First-principles data

Within HSE06+D3(BJ), rhombohedral C12H12CrO6 (R3) (1.5 GPa) (remark: doubtful: the result may have an error that comes from the set-up or the analysis) is found to have a CBM effective mass of 3.47 m_e. Within r2SCAN, monoclinic Bi1 Ca2 Nb1 O6 (C2/m) is found to have a CBM effective mass of 0.50 m_e. Within r²SCAN+D3(BJ)-ATM, monoclinic C22H18N4O6S2 (P2_1/c) (ε = +1.5% along [100], all other strain components zero) (remark: doubtful) is found to have a CBM effective mass of 5.02 m_e. Within mTASK, monoclinic Hg1 Mg1 S2 (Cm) is found to have a CBM effective mass of 0.32 m_e. monoclinic O2 Sc1 (C2/m) (biaxially strained by +1.2% in the (001) plane) was studied in r²SCAN+D3(BJ), where its CBM effective mass equals 1.61 m_e. Within vdW-DF-C09, α-WCl6 (4.5 GPa) (remark: doubtful) is found to have a CBM effective mass of 0.87 m_e. cubic Cl6 K1 V1 (F-43m) (ε = +2% along [111], all other strain components zero) was studied in PBEsol (remark: doubtful), where its CBM effective mass equals 1.62 m_e. tetragonal Mg2 Pb1 Te5 Zn2 (I-4m2) was studied in PBEsol, where its CBM effective mass equals 0.33 m_e. monoclinic AgH4C2N3Te2 (P2_1/c) was studied in LDA, where its CBM effective mass equals 1.41 m_e. orthorhombic As1 Cu2 P1 Sc4 Se4 (C222) was studied in r2SCAN (remark: doubtful), where its CBM effective mass equals 1.16 m_e. zinc-blende InP ([001]–[110] shear strain: +4.5%) was studied in PBEsol, where its CBM effective mass equals 0.05 m_e. Experimentally, unstrained InP (F-43m) has an electron mass of 0.079 m_e (interband magnetooptic transitions). Within vdW-DF3-opt2, trigonal Ba1 O2 Pb1 S2 Zn2 (P3m1) is found to have a CBM effective mass of 0.27 m_e. Within PBEsol, Al4As3Sb (R3m) is found to have a CBM effective mass of 0.32 m_e. Within mBEEF, monoclinic Ca1 F1 O1 (C2/m) is found to have a CBM effective mass of 1.42 m_e. Within optB88-vdW, monoclinic Cl4 Cu4 I2 K1 Rb1 (Pm) (biaxially strained by +1.5% in the (100) plane) is found to have a CBM effective mass of 0.36 m_e. monoclinic Br2 I1 Nb1 O1 (C2) was studied in r²SCAN+D3(BJ) (remark: doubtful), where its CBM effective mass equals 3.84 m_e.